DFT results

crystal & space group & theory & remark & E$_f$ [eV atom⁻¹] \\
\hline
Fe$_3$Ni$_5$ & No. 123 & PET-OMat-S (machine-learned potential) & - & -0.05 \\
Nb7Rh6 & R-3m & DFT-PBEsol & - & -0.39 \\
MoNi2 & P6/mmm & WC & doubtful: it includes the strain energy of another functional's geometry & -0.09 \\
Cr2Ti3O8 & C2/m & DFT-PBEsol & - & -2.61 \\
TaNbSi$_2$P$_2$ & No. 6 & optB86b-vdW & doubtful: it includes the strain energy of another functional's geometry & -0.35 \\
TiMoS$_2$Te$_2$ & No. 156 & PET-OMat-S (machine-learned potential) & doubtful: it includes the strain energy of another functional's geometry & -0.70 \\
B4NAsSb2 & Amm2 & vdW-DF2 & - & 0.63 \\
Cd$_3$Hg$_3$SSe$_5$ & No. 8 & MACE-MPA-0 (machine-learned potential) & - & -0.42 \\